compound	space group	theory	result
Sr₃In₂Bi₃	No. 63	r2SCAN+rVV10	electrons per atom (filled shells, In 5s) 1.6; band centre from the Fermi level (filled shells, In 5s) -5.14 eV; electrons per atom (filled shells, In 5p) 2.1; electrons per atom (filled shells, Bi 6s) 1.8; band centre from the Fermi level (filled shells, Bi 6s) -10.96 eV; electrons per atom (filled shells, Bi 6p) 4.0
Sr₂Ir₂Cu	No. 71	r2SCAN	electrons per atom (filled shells, Ir 5d) 8.3; band centre from the Fermi level (filled shells, Ir 5d) -2.77 eV; electrons per atom (filled shells, Cu 3d) 9.8; band centre from the Fermi level (filled shells, Cu 3d) -2.94 eV
TiCuAuAl	F-43m	r2SCAN	electrons per atom (filled shells, Ti 3d) 3.0; band centre from the Fermi level (filled shells, Ti 3d) -2.45 eV; electrons per atom (filled shells, Cu 3d) 9.7; band centre from the Fermi level (filled shells, Cu 3d) -3.72 eV; electrons per atom (filled shells, Au 5d) 9.5; band centre from the Fermi level (filled shells, Au 5d) -6.28 eV
Ba2GdAmO6	Fm-3m	r2SCAN	electrons per atom (filled shells, Am 6d) 1.5; band centre from the valence band top (filled shells, Am 6d) -3.36 eV; electrons per atom (filled shells, Am 5f) 5.8; band centre from the valence band top (filled shells, Am 5f) -1.20 eV; electrons per atom (filled shells, O 2p) 4.9; band centre from the valence band top (filled shells, O 2p) -2.40 eV
RbH₂TeCl₈	No. 2	r2SCAN+rVV10	electrons per atom (filled shells, Rb 4p) 6.0; band centre from the Fermi level (filled shells, Rb 4p) -9.72 eV; electrons per atom (filled shells, H 1s) 0.4; band centre from the Fermi level (filled shells, H 1s) -6.03 eV; electrons per atom (filled shells, Te 5s) 1.8; band centre from the Fermi level (filled shells, Te 5s) -12.15 eV
YbSi₂O₂N₂	No. 1	r2SCAN	electrons per atom (filled shells, O 2p) 5.0; band centre from the valence band top (filled shells, O 2p) -7.03 eV; electrons per atom (filled shells, N 2p) 4.1; band centre from the valence band top (filled shells, N 2p) -7.47 eV
BaRhF₆	No. 148	r2SCAN	electrons per atom (filled shells, Ba 5p) 6.0; band centre from the valence band top (filled shells, Ba 5p) -10.69 eV; electrons per atom (filled shells, Rh 4d) 6.6; band centre from the valence band top (filled shells, Rh 4d) -3.35 eV; electrons per atom (filled shells, F 2p) 5.6; band centre from the valence band top (filled shells, F 2p) -3.67 eV
RbAg₂ReBr₈	No. 2	r2SCAN+rVV10	electrons per atom (filled shells, Rb 4p) 6.0; band centre from the Fermi level (filled shells, Rb 4p) -10.01 eV; electrons per atom (filled shells, Ag 4d) 9.8; band centre from the Fermi level (filled shells, Ag 4d) -2.81 eV; electrons per atom (filled shells, Re 5d) 5.2; band centre from the Fermi level (filled shells, Re 5d) -3.03 eV